Simulation summary

## InSbSSe2 in P3m1, +1% uniaxial strain along [11-20], other dimensions held
r2SCAN+D3(BJ) results
mh* (harmonic average over directions): 0.553 m₀
median optical excitation energy: 3.437 eV
ΔE vs. the undeformed cell: 0.604 meV/atom
stress along the uniaxial loading direction (positive for tension): 0.803 GPa

## SbInO3 in Cm
r2SCAN results
remark: doubtful
mh* (harmonic average over directions): 1.929 m₀

## layered lithium chromium oxide
PBEsol results
remark: not the ground state; doubtful
mh* (harmonic average over directions): 3.595 m₀

## Mg3V2O8 in Cmce
MS-PBEl results
mh* (harmonic average over directions): 3.601 m₀